Computed values

Ga dangling bond (backed by three N) with added SH near the interface of Al2O3 on Al0.25Ga0.75N(0001), 0.8 Å into the Al0.25Ga0.75N from interface 1, the Ga face, (0001), of Al0.25Ga0.75N against Al2O3 by HSE06 hybrid DFT (remark: one site in one model; the site was built around H, so may be tight; a lower structure may be missing; the passivant also bonds to other atoms; a nearby site is lower; a lower state of another sort isn't counted; its depth differs with its charge; not checked against measurements) => ΔE_b (positive if bound) relative to a free SH radical for E_F = E_VBM(Al0.25Ga0.75N) 0.79 eV
As dangling bond (backed by one Al, one Ga and one In) with added SH near the interface of Al2O3 on As-terminated In0.5Ga0.5As(001), 0.8 Å into the In0.5Ga0.5As from interface 2, the lower As-terminated (001) face of In0.5Ga0.5As against Al2O3 by HISS (remark: one site in one model; the defect moves or rebonds away from this site; the site was built around H, so may be tight; a lower structure may be missing; the passivant also bonds to other atoms; includes a wider rearrangement of the stack; a nearby site is lower; a lower state of another sort isn't counted; not checked against measurements) => ΔE_b (positive if bound) relative to a free SH radical for E_F = E_VBM(In0.5Ga0.5As) 1.37 eV, E_b (>0 bound, free SH radical reference) at midgap E_F of In0.5Ga0.5As 1.78 eV
Si4O5N2 on Si(001), Si dangling bond (backed by three Si, a centre of the Pb family) with added SH near the interface, 0.9 Å into the Si from interface 1 by HSE06 hybrid DFT (remark: one site in one model; the site was built around H, so may be tight; a lower structure may be missing; not checked against measurements) => free-radical SH binding energy (positive for binding), total charge 0 unchanged 1.20 eV, binding energy (bound if positive) w.r.t. the free SH radical, p-type limit with E_F at the VBM of Si 1.20 eV, SH-radical binding energy, positive if bound, Fermi level at the gap center of Si 1.20 eV, E_b relative to an isolated SH radical (positive if bound), E_F at the conduction-band minimum of Si 1.16 eV
a Si dangling bond (backed by three N) with added SH near the interface of Si3N4 on the polar faces of GaN, 1.0 Å into the amorphous Si3N4 from interface 2, the N face, (000-1), of GaN against Si3N4 by r2SCAN meta-GGA (remark: one site in one model; the site was built around H, so may be tight; a lower structure may be missing; the passivant also bonds to other atoms; the passivant doesn't stay bonded at the defect; the defect moves or rebonds away from this site; not checked against measurements) => ΔE_b (positive if bound) relative to a free SH radical for E_F = E_VBM(GaN) 3.83 eV, E_b (>0 bound, free SH radical reference) at midgap E_F of GaN 2.58 eV